tetragonal Co5Al4Ge (cobalt aluminum germanide) (space group #123), Au_Co defect (site 2 of 3), 1 out of 20 / r²SCAN (remark: doubtful: it includes the strain energy of another functional's geometry) / ΔE_sub 0.84 eV
cubic intermetallic NiAl12 (space group #204), (001) slab, film 7.5 angstroms in thickness / EAM (force field) / surface formation energy 1.16 J m⁻²
Li2SrSe2 (space group P-3m1), (11-20) surface, 10.7 Å film / r²SCAN / surface formation energy 0.61 J m⁻²
rhombohedral Ga8NAs7 (space group #146) / HSE06 / calculated highest occupied to lowest unoccupied eigenvalue gap 0.000 eV
orthorhombic Cu3VSe2Te2 (space group #35), neutral vanadium on the Te site, 32-atom cell, μ_i = μ_i(pure element) / HSE06 (remark: doubtful: it includes the strain energy of another functional's geometry) / E_form 3.43 eV
monoclinic ordered Sn1.5Si1.5N4 (space group #9) / HSE06 / m_e* 0.35 m₀
orthorhombic BaCO3 (space group #40), Na_Ba defect, 1 out of 6 / r²SCAN / net spin magnetisation per cell 1 μB / highest spin moment of any atom 0.079 μB
monoclinic Hf2Ta3Sb4 (hafnium tantalum antimonide) (space group #8) / PET-MAD-S 1.6 (machine-learned potential) / V/N 22.0 A^3/atom